Calculated properties

HfCl4 adsorbate on a substrate-free WSe2 monolayer, molecular adsorption, coverage 0.66 nm⁻²; r2SCAN+rVV10; shortest nonbonded distance from adsorbate Hf to surface Se: 3.93 Å; largest change in Hf-Cl bond length on adsorption: 0.005 Å